Computed values

| Formula | System | Theory | Remark | Result |
|---|---|---|---|---|
| CH2OH adsorbed on Ru(0001) precovered with 1.3 dmpd per nm² | 1.59 nm² cell, dmpd: 2,4-dimethylpentadienyl | rev-vdW-DF2 | - | net Bader charge on the adsorbate -0.29 e; work function change on adsorption -0.08 eV; highest harmonic wavenumber of the adsorbate 3483 cm-1 |
| dmap adsorbed on Al/Ni-terminated NiAl(110) precovered with 6.4 O per nm² | 0.94 nm² cell, dmap: 1-dimethylamino-2-propoxide | rev-vdW-DF2 | the search may have missed a lower arrangement of the layer | net Bader charge on the adsorbate -0.84 e; work function change on adsorption -1.81 eV; highest harmonic wavenumber of the adsorbate 3055 cm-1 |
| hexafluorobutadiene adsorbed on Si(100)-(2×1), with one F on each dimer atom | coverage 0.85 per nm², intact | r2SCAN+rVV10 | at best metastable, as a reacted form is lower in r2SCAN+rVV10 | net Bader charge on the adsorbate -0.01 e; vacuum level shift on adsorption -0.14 eV |
| TaCl5/Al(111), clean surface | adsorbed as the whole molecule, 0.91 per square nanometre | r2SCAN+rVV10 | some Bader basins are ill defined | net Bader charge on the adsorbate -1.88 e |
| CH3 on N(CH3)2-precovered (4.0 nm⁻²) Si-terminated tetragonal MoSi2(112) | in-plane cell area 1.24 nm² | rev-vdW-DF2 | - | net Bader charge on the adsorbate -0.65 e; work function change on adsorption -0.02 eV; highest harmonic wavenumber of the adsorbate 3041 cm-1 |
| Co(CH3N(CH3)CH2CHN(CH3)CH3)Cl2 adspecies on the (110) surface of Co/Si-terminated CoSi2 | - | rev-vdW-DF2 | some starts fell apart, so it may be short-lived | net Bader charge on the adsorbate -1.03 e; work function change on adsorption (one adsorbate per 1.62 nm²) -1.22 eV; highest harmonic wavenumber of the adsorbate 3069 cm-1 |
| SiH2I on Mo3Si(110) with Si termination and an F precoverage of 14.8 per nm² | in-plane cell area 1.35 nm² | rev-vdW-DF2 | the surface itself rearranges; the layer rearranges into a lower form than its reference; the layer has a lower arrangement that the search missed; may include a further rebuilding of the surface | net Bader charge on the adsorbate 0.01 e; work function change on adsorption -0.37 eV; highest harmonic wavenumber of the adsorbate 2162 cm-1 |
| AlH(CH3)2 adsorbed on Al-terminated RuAl(100) precovered with 1.9 chd per nm² | 1.61 nm² cell, chd: 1,3-cyclohexadiene | rev-vdW-DF2 | - | net Bader charge on the adsorbate -0.33 e; work function change on adsorption 0.05 eV; highest harmonic wavenumber of the adsorbate 2991 cm-1 |
| Hf(HN(CH3)2)(N(CH3)2)Cp(NH) adsorbed on Hf/N-terminated HfN(100) | - | rev-vdW-DF2 | some starts fell apart, so it may be short-lived | net Bader charge on the adsorbate -1.08 e; work function change on adsorption (one adsorbate per 1.54 nm²) -0.58 eV; highest harmonic wavenumber of the adsorbate 3403 cm-1 |
| SiI2OC(CH3)(CHC(CH3)(O)) adsorbed on Ni/Si-terminated NiSi(010) (axes b < a < c) | - | rev-vdW-DF2 | - | net Bader charge on the adsorbate -1.61 e; work function change on adsorption (one adsorbate per 1.73 nm²) -0.54 eV; highest harmonic wavenumber of the adsorbate 3036 cm-1 |
| atomic H on MeCp-precovered (1.9 nm⁻²) Rh(111) | in-plane cell area 1.57 nm² | rev-vdW-DF2 | - | net Bader charge on the adsorbate -0.18 e; work function change on adsorption 0.01 eV; highest harmonic wavenumber of the adsorbate 1090 cm-1 |
| O3 adsorbed on Ir(111) precovered with 2.9 PF3 per nm² | 1.03 nm² cell | rev-vdW-DF2 | a stray imaginary mode, so a lower structure may lie near; an adsorbed state may be short-lived; it may split as it lands | net Bader charge on the adsorbate -0.87 e; work function change on adsorption 0.16 eV; highest harmonic wavenumber of the adsorbate 685 cm-1 |
| CF2/a-Al2O3, clean amorphous surface | adsorbed as the whole molecule, 0.90 per square nanometre | r2SCAN+rVV10 | one small patch, and a learned potential made the glass; at best metastable, as a reacted form is lower in r2SCAN+rVV10 | net Bader charge on the adsorbate -0.29 e; vacuum level shift on adsorption 0.42 eV |
| CH4/a-HfO2, clean amorphous surface | adsorbed as the whole molecule, 0.84 per square nanometre | r2SCAN+rVV10 | one small patch, and a learned potential made the glass | net Bader charge on the adsorbate 0.04 e; vacuum level shift on adsorption -0.37 eV |
| SiH2Cl/CoSi(100) adsorption system (Co/Si-terminated, precovered with 13.7 Si atoms nm⁻²) | in-plane cell area 1.17 nm² | rev-vdW-DF2 | - | net Bader charge on the adsorbate -0.04 e; work function change on adsorption 0.20 eV; highest harmonic wavenumber of the adsorbate 2161 cm-1 |
| CoCp(CO)2 adsorbed on bare β-Ga2O3(010) | adsorbed as the whole molecule, 0.73 per square nanometre | r2SCAN+rVV10 | the surface is metastable, as it has a lower form; a bond of the surface opens | net Bader charge on the adsorbate 0.54 e; vacuum level shift on adsorption -0.62 eV |
| Si2H6 adsorbed on Si-terminated tetragonal WSi2(112) precovered with 14.5 Si per nm² | 1.24 nm² cell | rev-vdW-DF2 | the surface itself rearranges; the layer rearranges into a lower form than its reference; an adsorbed state may be short-lived; the search may have missed a lower arrangement of the layer | net Bader charge on the adsorbate -0.04 e; work function change on adsorption -0.02 eV; highest harmonic wavenumber of the adsorbate 2154 cm-1 |
| CF4 on pristine cubic (bixbyite) Y2O3(111) | adsorbed as the whole molecule, 0.52 per square nanometre | r2SCAN+rVV10 | - | net Bader charge on the adsorbate -0.03 e; vacuum level shift on adsorption -0.19 eV |
| Cl(ads) on TaSi2(10-12) (Si termination, Br precoverage 7.9 nm⁻²) | in-plane cell area 1.53 nm² | rev-vdW-DF2 | the surface itself rearranges; the layer rearranges into a lower form than its reference; may include a further rebuilding of the surface | net Bader charge on the adsorbate -0.71 e; work function change on adsorption -0.10 eV; highest harmonic wavenumber of the adsorbate 289 cm-1 |
| Al(CH3)2Cl on Al3Ti(110) with Al termination and an F precoverage of 15.0 per nm² | in-plane cell area 1.4 nm² | rev-vdW-DF2 | the surface itself rearranges; the layer rearranges into a higher form than its reference, and a lower one may exist; the layer has a lower arrangement that the search missed; may include a further rebuilding of the surface | net Bader charge on the adsorbate 0.10 e; work function change on adsorption -0.29 eV; highest harmonic wavenumber of the adsorbate 3012 cm-1 |
| ScI3 on the Al/Sc-terminated (111) surface of Al3Sc at an initial C2H5 coverage of 5.2 nm⁻² | in-plane cell area 1.16 nm² | rev-vdW-DF2 | - | net Bader charge on the adsorbate -0.07 e; work function change on adsorption 1.63 eV; highest harmonic wavenumber of the adsorbate 286 cm-1 |
| atomic Ni adsorbed on Ni-terminated δ-Ni2Si(100) (axes b < a < c) precovered with 5.7 CO per nm² | in-plane cell area 1.05 nm² | rev-vdW-DF2 | - | net Bader charge on the adsorbate 0.05 e; work function change on adsorption 0.06 eV; highest harmonic wavenumber of the adsorbate 252 cm-1 |
| hexafluoroacetylacetone (enol) adsorbed on bare TiN(111), ending in Ti | coverage 1.08 per nm², intact | r2SCAN+rVV10 | the slab's magnetism is unchecked; the slab's magnetism is probably much exaggerated; at best metastable, as a reacted form is lower in r2SCAN+rVV10 | net Bader charge on the adsorbate -2.38 e; work function change on adsorption -0.17 eV; magnitude of the adsorbate's Hirshfeld spin moment 0.14 μB |
| WCl5 on bare low-quartz SiO2(0001) with siloxane bridges | adsorbed as the whole molecule, 0.70 per square nanometre | r2SCAN+rVV10 | - | net Bader charge on the adsorbate 0.01 e; vacuum level shift on adsorption 0.16 eV; magnitude of the adsorbate's Hirshfeld spin moment 1.00 μB |
| atomic N adsorbed on fluorinated MgO(111), with 13.1 bridging F per nm² | areal density of adsorbates: 1.09 nm⁻² | r2SCAN+rVV10 | - | net Bader charge on the adsorbate 0.00 e; vacuum level shift on adsorption 0.00 eV; magnitude of the adsorbate's Hirshfeld spin moment 2.95 μB |
| atomic F adsorbed on Al/Rh-terminated RhAl(110) precovered with 6.9 Al(CH3) per nm² | in-plane cell area 1.01 nm² | rev-vdW-DF2 | the surface itself rearranges; the layer rearranges into a higher form than its reference, and a lower one may exist | net Bader charge on the adsorbate -0.92 e; work function change on adsorption 0.41 eV; highest harmonic wavenumber of the adsorbate 511 cm-1 |
| atomic I adsorbed on Si-terminated C54-TiSi2(111) precovered with 15.4 F per nm² | 1.36 nm² cell | rev-vdW-DF2 | the surface itself rearranges; the layer rearranges into a lower form than its reference; the layer has a lower arrangement that the search missed; may include a further rebuilding of the surface | net Bader charge on the adsorbate -0.35 e; work function change on adsorption -0.19 eV; highest harmonic wavenumber of the adsorbate 151 cm-1 |
| AlH(CH3)2 on the Al/Co-terminated (110) surface of CoAl at an initial CH3 coverage of 6.6 nm⁻² | in-plane cell area 0.91 nm² | rev-vdW-DF2 | the layer rearranges into a higher form than its reference, and a lower one may exist | net Bader charge on the adsorbate 0.16 e; work function change on adsorption 0.23 eV; highest harmonic wavenumber of the adsorbate 2999 cm-1 |
| CH3CH(CH3)OH on Mo(110) at an initial Cp coverage of 2.3 nm⁻² | in-plane cell area 1.75 nm² | rev-vdW-DF2 | - | net Bader charge on the adsorbate -0.06 e; work function change on adsorption -0.26 eV; highest harmonic wavenumber of the adsorbate 3155 cm-1 |
| SiHCl3 on NbSi2(10-12) with Si termination and an F precoverage of 11.7 per nm² | in-plane cell area 1.53 nm² | rev-vdW-DF2 | the surface itself rearranges; the layer rearranges into a lower form than its reference; may include a further rebuilding of the surface | net Bader charge on the adsorbate 0.03 e; work function change on adsorption 0.03 eV; highest harmonic wavenumber of the adsorbate 2217 cm-1 |
| dicobalt hexacarbonyl tert-butylacetylene adsorbed on clean Ta(110) | adsorbed as the whole molecule, 0.81 per square nanometre | r2SCAN+rVV10 | partly dissociated, with a bond stretched by over 18%; at best metastable, as a reacted form is lower in r2SCAN+rVV10 | net Bader charge on the adsorbate -6.77 e; work function change on adsorption -0.37 eV |
| Cu(hfac)(vtms) adsorbed on Al-terminated θ-CuAl2(001) precovered with 1.6 CH3CH(CH2)CH3 per nm² | 1.83 nm² cell, hfac: hexafluoroacetylacetonate, vtms: vinyltrimethylsilane, SiC5H12 | rev-vdW-DF2 | the layer has a lower arrangement that the search missed | net Bader charge on the adsorbate -2.51 e; work function change on adsorption 0.19 eV; highest harmonic wavenumber of the adsorbate 3090 cm-1 |